1. W3NbC2N2 (Pmm2): DFT (PBEsol) elastic Debye temperature 643.2 K
2. Al5N2P2As (Imm2), on the lattice of Ga5N2P2As: HSE06 hybrid DFT calculated band gap 1.8 eV
3. In2SbSe (P4/mmm, no. 123): PET-OMAD-S (machine-learned potential) elastic constant C44 18.49 GPa, Poisson's ratio (Hill average) 0.302, longitudinal speed of sound in a polycrystal 3.569 km/s, transverse speed of sound in a polycrystal 1.901 km/s, elastic Debye temperature 214.1 K
4. AlBiLiO6Sc (R3, no. 146): DFT (PBEsol) mean electron mass 0.42 m_e
5. CaGa3Pd2 (P6/mmm, no. 191): PET-MAD-S 1.6 (machine-learned potential) elastic constant C44 46.33 GPa, Poisson's ratio (Hill average) 0.286, longitudinal speed of sound in a polycrystal 4.546 km/s, transverse speed of sound in a polycrystal 2.489 km/s, elastic Debye temperature 316.4 K
6. GeNiSr (P4/nmm, no. 129): DFT-LDA (remark: doubtful: it includes the strain energy of another functional's geometry) energy of formation -0.5 eV/atom
7. Cu3VY2 (R-3m, no. 166): DFT (PBEsol) transverse speed of sound in a polycrystal 2.072 km/s, elastic Debye temperature 269.5 K
8. AuV5 (Cmmm, no. 65): SevenNet-0 (machine-learned potential) shear modulus (Hill average) 30.84 GPa, Young's modulus (Hill average) 87.76 GPa, Poisson's ratio (Hill average) 0.423, longitudinal speed of sound in a polycrystal 5.126 km/s, transverse speed of sound in a polycrystal 1.876 km/s, elastic Debye temperature 261.5 K
9. GaNb (Cmcm, no. 63): r2SCAN meta-GGA energy of formation -0.4 eV/atom
10. ordered Zr0.25Ti0.75Si (Cm, no. 8), -1% uniaxial strain along [100]: SG4 density of states within about 0.2 eV of the Fermi level 0.391 states/eV per atom, energy relative to the unstrained cell 0.885 meV/atom, uniaxial stress, positive in tension -1.650 GPa
11. AsI5Rb2 (I4mm, no. 107): DFT (PBEsol) calculated smallest direct gap 2.031 eV
12. ordered Si0.1Ge0.9 (R3m, no. 160): HSE06 hybrid DFT energy of formation 0.0 eV/atom
13. Pb6S5 (C2/m, no. 12): r²SCAN+SOC energy of formation -0.4 eV/atom
14. CGaTi6 (R-3, no. 148): r2SCAN meta-GGA energy of formation -0.4 eV/atom
15. B2NP (P-4m2, no. 115): DFT-LDA volume 8 Å³/atom
16. Cd3Hg2S4Te (Imm2, no. 44), -3% biaxial strain in the (100) plane: PET-MAD-S 1.6 (machine-learned potential) (remark: without LO-TO splitting) top optical phonon 284 cm-1